[PET-OMat-S (machine-learned potential)] Fe2PdPtTe8 (space group C2/m), +2% biaxial strain in the (001) plane: volume = 25 Å³ per atom
[HSE06] La3AsS3 (space group P21/m): volume = 29 Å³ per atom